First-principles data

According to PBEsol, Mn2Pt3Co4 [C2/m, monoclinic] (under biaxial strain of -1.2% in the (001) plane) has a net magnetic moment μ of 1.42 μB/atom. At the PBEsol+SOC level, MnBeS2 [I-42d, tetragonal] (under 4.5 GPa pressure) shows a net magnetic moment μ of 0.00 μB/atom. At the r2SCAN level, Ba2UMnS6 [Fm-3m] shows a formation energy from the elements of -1.83 eV/atom. According to r2SCAN, CdZnCo2La2 [P-3m1, trigonal] (remark: doubtful: a missing or small moment may come from starting with too little spin, or none) has a formation energy from the elements of 0.08 eV/atom. According to r2SCAN, BaLi4Y4 [I4/mmm] (remark: without LO-TO splitting) has a highest Γ-point phonon frequency of 299 cm-1. At the HSE06 level, PuTe [Pm-3m] (remark: doubtful) shows a VRH shear modulus G of 10.99 GPa, a Young's modulus E in the Hill approximation of 29.99 GPa, an elastic tensor component C11 of 42.50 GPa, an elastic tensor component C12 of 34.16 GPa, an elastic tensor component C44 of 20.53 GPa and an isotropic Poisson ratio (VRH) of 0.365. According to r2SCAN, AlMnV2 [P4_2/mmc, tetragonal] has a V/N of 12.6 Å^3/atom. At the BLYP level, SrNaSbCl6 [P312, trigonal] (constrained to the NaCaSbCl6 lattice) shows a calculated band-gap energy of 3.29 eV. According to PBEsol+DMFT, AgNiSrSi [R3m, rhombohedral] has a largest screened d-shell local moment in the paramagnetic phase of 0.066 μ_B, a maximum short-time (τ = 0) d-shell moment of 0.939 μ_B and a quasiparticle mass renormalisation of 1.164. According to r2SCAN, α-UH2O4 (remark: doubtful) has an electron effective mass m* of 4.18 m₀. At the PBEsol level, Zn2MnSrBaAs2O2 [I4mm, tetragonal] shows a net magnetic moment μ of 0.50 μB/atom. According to optPBE-vdW, CrBiS2 [R-3m] has a density of states N(E) averaged over approximately EF ± 0.4 eV of 0.199 states/eV per atom and a largest local magnetic moment (spin contribution) of 2.829 μ_B.